First-principles data

Formula; Case; Method; Remark; Stable charge with the Fermi level at the VBM of In0.5Ga0.5As [e]; Stable charge with the Fermi level at the CBM of In0.5Ga0.5As [e]
Ga dangling bond (backed by three As) with Si in place of the Ga near the interface of Al2O3 on In0.5Ga0.5As(110); in In0.5Ga0.5As, 0.8 Å from interface 2 (lower (110) face of In0.5Ga0.5As, against Al2O3); TASK; "one site in one model; shallow levels aren't counted"; 1; 0.00